Computed values

Q: What does WC give for Ga3In5Ba2 (P-4m2)?
A: The density of states within about 0.4 eV of the Fermi level is 0.305 states/eV per atom.